Simulation summary

gaseous LaC15H21O, the monomer of La2(C5H4Me)4(OiPr)2, from the P21/c crystal, 2 f.u. per primitive cell, hypothetical, assumed isostructural with the Y analogue
functional: rev-vdW-DF2
dipole moment: 1.12 D

gaseous Zr2(hmds)2(NMe2)4Cl2, from the crystal with space group C2/c, 2 formula units per primitive cell
functional: rev-vdW-DF2
dipole moment: 0.00 D
average zirconium–chlorine bond length: 2.676 angstrom
average zirconium–nitrogen bond length: 2.063 angstrom

gaseous WH3Cl2
functional: ωB97X-D3(BJ)
dipole moment: 0.07 D

gaseous MoO2Cl2(thf), name: dichlorodioxo(tetrahydrofuran)molybdenum
functional: ωB97M-V without VV10//ωB97X-D3(BJ)
dipole moment: 5.46 D

gaseous Y(OH)(OiPr)2, name: hydroxodiisopropoxoyttrium
functional: ωB97M-V without VV10//ωB97X-D3(BJ)
dipole moment: 0.17 D

gaseous SiH(CH2CH3)2(N(CH3)2)
functional: ωB97X-D3(BJ)
dipole moment: 0.77 D

gaseous SnI2
functional: ωB97X-D3(BJ)
dipole moment: 2.44 D

gaseous Ir(CH3C(O)CHC(CH2)O)(acac)2, acac: acetylacetonate
functional: ωB97X-D3(BJ)
dipole moment: 0.29 D

gaseous Sc(C11H20NO2)3 (C11H20NO2 has SMILES COCCN=C(C)C=C([O-])C(C)(C)C), from the crystal with space group P-1, 2 formula units per primitive cell, hypothetical packing copied from the Er analogue
functional: rev-vdW-DF2
dipole moment: 2.35 D
average scandium–oxygen bond length: 2.233 angstrom
average scandium–nitrogen bond length: 2.309 angstrom

gaseous Dy(hfac)3(C4H6N2)2 (C4H6N2 has SMILES Cn1ccnc1), from the crystal with space group C2/c, 2 formula units per primitive cell, an ordered model of a disordered crystal
functional: rev-vdW-DF2
dipole moment: 3.23 D
lowest harmonic frequency: 11 cm⁻¹
average dysprosium–oxygen bond length: 2.340 angstrom
average dysprosium–nitrogen bond length: 2.481 angstrom

gaseous Rh(Me-amd)(SiH2Cl)Cl(CO)2, Me-amd: N,N'-dimethylacetamidinate
functional: ωB97X-D3(BJ)
dipole moment: 4.32 D

gaseous Sn(N(CH3)2)3(CH3)
functional: ωB97X-D3(BJ)
dipole moment: 1.09 D

gaseous PtClF(CO)2
functional: ωB97X-D3(BJ)
dipole moment: 5.88 D

gaseous Ta(C15H28N3)2(C3H9NSi)(NMe2) (C15H28N3 has SMILES CN(C)C(=NC1CCCCC1)[N-]C1CCCCC1, C3H9NSi has SMILES C[Si](C)(C)[N-2]), from the crystal with space group P21/c, 4 formula units per primitive cell
functional: rev-vdW-DF2
dipole moment: 3.55 D
average tantalum–nitrogen bond length: 2.146 angstrom

gaseous Sn(CH3)(NH2)3
functional: ωB97X-D3(BJ)
dipole moment: 1.35 D

gaseous Hf(C8H14NO2)2(NEt2)2 (C8H14NO2 has SMILES COCCN=C(C)C=C(C)[O-]), from the P21/c crystal, 4 f.u. per primitive cell, hypothetical, assumed isostructural with the Zr analogue
functional: rev-vdW-DF2
dipole moment: 2.92 D
average hafnium–oxygen bond length: 2.066 angstrom
average hafnium–nitrogen bond length: 2.220 angstrom

gaseous Cu(dmap)I, dmap: 1-dimethylamino-2-propoxide
functional: ωB97X-D3(BJ)
dipole moment: 6.68 D

gaseous Sn(OH)Cl
functional: ωB97X-D3(BJ)
dipole moment: 1.85 D

gaseous TaCp(CO)4
functional: ωB97X-D3(BJ)
dipole moment: 4.14 D

gaseous ScBrCl2
functional: ωB97X-D3(BJ)
dipole moment: 0.04 D

gaseous Hf(N(CH3)2)2CpCl
functional: ωB97X-D3(BJ)
dipole moment: 3.11 D

gaseous Hf(GeH2F)F3
functional: ωB97X-D3(BJ)
dipole moment: 2.88 D

gaseous Ni(NH2)2Cl2
functional: ωB97X-V
remark: spin-contaminated; a species has a lower, rearranged form
dipole moment: 0.00 D

gaseous Lu(C13H28N3)3 (C13H28N3 has SMILES CC(C)N=C([N-]C(C)C)N(C(C)C)C(C)C), from the P21/c crystal, 4 f.u. per primitive cell, hypothetical, assumed isostructural with the Ce analogue
functional: rev-vdW-DF2
dipole moment: 0.87 D
average lutetium–nitrogen bond length: 2.323 angstrom

gaseous Co(OSi(OH)3)Cp
functional: ωB97X-D3(BJ)
dipole moment: 1.61 D

gaseous WH3(O)Cl
functional: ωB97X-D3(BJ)
dipole moment: 1.35 D

gaseous MgC8H18, the monomer of Mg2(tBu)4, from the crystal with space group P21/c, 4 formula units per primitive cell
functional: rev-vdW-DF2
dipole moment: 0.00 D

gaseous GeH3N(C(CH3)(NCH3))(CH3)
functional: ωB97X-D3(BJ)
dipole moment: 2.56 D

gaseous Mo((CH3)3CN)2(CH3O)Cl
functional: ωB97X-D3(BJ)
dipole moment: 4.21 D

gaseous Hf(CH3O)(MeCp)(CH3)(NH2)
functional: ωB97X-D3(BJ)
dipole moment: 1.83 D

gaseous RuHCl4I
functional: ωB97X-V
remark: spin-contaminated; a species has a lower, rearranged form
dipole moment: 2.23 D

gaseous TaH4Br
functional: ωB97X-D3(BJ)
dipole moment: 1.39 D